We ran DFT-PBE on CuCoAl2 intermetallic in P4/mmm, no. 123 (remark: without LO-TO splitting) and found that its highest-frequency Γ mode without LO–TO splitting is 359 cm-1.
When Sn4S5Se3 in P3m1 (+3% biaxial strain in the (0001) plane) is calculated with GLLB-SC, the directional harmonic mean hole mass ⟨1/mh*⟩⁻¹ is 0.893 m0.
When Pb8SnSiGe2 in I4/mmm, no. 139 is calculated with DFT-r2SCAN, the atomic volume is 31.3 Å3/atom.
We ran LAK on Hf3Zr2O10 (hafnium zirconium oxide) in R-3m, no. 166 and found that its calculated minimum vertical band gap is 4.374 eV.
When ScSnSe2I in I-4m2, no. 119 (+1% axial strain in the [001] direction) is calculated with DFT-PBE, the a is 4.477 Å, the unit-cell parameter c is 17.12 Å, the ρ_calc is 4.341 g/cm³, the average nearest-neighbor distance ⟨dNN⟩ is 2.787 Å, the minimum distance from Sc to its nearest neighbors is 2.611 Å and the maximum distance from Sc to its first-shell neighbors is 2.611 Å.
We ran HSE06@PBE on WMoSSe3 in P3m1 (+3% biaxial strain in the (0001) plane, other dimensions held) and found that its calculated minimum vertical band gap is 1.459 eV.
When Sn4SeTe3 in C2/m, no. 12 is calculated with DFT (LDA), the E_f is -0.35 eV/atom.
When double perovskite Ba2CaTeO6 (under 6 GPa) is calculated with DFT-PBEsol (remark: doubtful), the frequency of the lowest Γ-point optical mode (negative values denote imaginary frequencies) is 12.37 cm-1.
We ran BLYP on Lu4ScGaAl2O12 in R3, no. 146 (+2.4% axial strain in the [1-100] direction) (remark: doubtful: it includes the strain energy of another functional's geometry) and found that its strain energy is -0.225 meV atom⁻¹.
When Cs2TlPb3I9 (cesium thallium lead iodide) in P-3m1, no. 164 is calculated with revPBE (remark: doubtful: it includes the strain energy of another functional's geometry), the E_f is -0.92 eV/atom.
When Mn3Ni2AgP3 in Amm2 (-1.6% biaxial strain in the (001) plane) is calculated with DFT (LDA), the density of states within about 0.2 eV of the Fermi energy is 0.618 states/eV per atom, the spin polarization around the Fermi energy is -38.85 % and the maximum site-projected spin moment is 1.907 Bohr magnetons.
We ran DFT-r2SCAN on beta-CoAl ((110) in-plane biaxial strain of -0.5%) (remark: without LO-TO splitting) and found that its highest-frequency Γ mode without LO–TO splitting is 358 cm-1.